Calculated properties

At the an optimally tuned hybrid level, thulium tantalate (P2/c) (remark: 4f levels left out) shows a theoretical band gap of 6.40 eV. According to r²SCAN, CuNdRh (Imma) has a product of λ and the phonons' mean square energy in r2SCAN, with any correction for spin-orbit coupling of 39 meV² and a logarithmic mean energy of the phonons that couple in r2SCAN, with any correction for spin-orbit coupling of 9.7 meV. According to r²SCAN+rVV10, the (01-1) surface plane of Cs2PSe5 (P-1) has a surface energy of 0.22 J/m2. According to GGA-PBEsol, CsPbTl (Cm) has a volume of 42.6 Å³/atom. At the GGA-PBEsol level, InNTi3 (Pm-3m) shows a volume of 14.3 Å³/atom. According to r²SCAN, Au2Si2Tb (I4/mmm) has a volume of 18.4 Å³/atom. At the HSE06 level, yttrium disulfide (C2/m) shows a theoretical least direct gap of 3.13 eV. At the r²SCAN+U level, Cr2Sb2O11 (R-3m) shows a volume of 14.5 Å³/atom. According to HSE06, cubic barium titanate (Pm-3m) has a net moment of 0.00 μB/atom. At the r²SCAN+rVV10 level, GaInTe4Zn (I-4) shows a lattice thermal conductivity in its best direction at 300 K by the Boltzmann equation in r2SCAN of 4.67 W/(m K). At the HSE06 level, FGd4Na5O16Si4 (I-4) shows a theoretical band gap of 6.51 eV. At the r²SCAN, from the optical spectrum level, FeCo5Ga4 (R-3m) (wavelength: 633, thickness: 10) shows a plasma energy of the free electrons of 3.60 eV.